{"compound": "La6BiO12", "space_group": "R-3", "method": "DFT-r2SCAN", "γ at τ_max [%]": 20, "(001)[100] ideal shear strength [GPa]": 8.8}
{"compound": "ordered Ta0.25Nb0.75BeB", "space_group": "#25", "method": "DFT-r2SCAN", "γ at τ_max [%]": 26, "(001)[100] ideal shear strength [GPa]": 45.6}
{"compound": "lanthanum praseodymium aluminum oxide (LaPrAl2O6)", "space_group": "#51", "method": "DFT-r2SCAN", "γ at τ_max [%]": 25, "(001)[100] ideal shear strength [GPa]": 19.0}
{"compound": "ordered NiGa0.5Al1.5O4", "space_group": "#20", "method": "DFT-r2SCAN", "γ at τ_max [%]": 22, "(001)[100] ideal shear strength [GPa]": 28.9}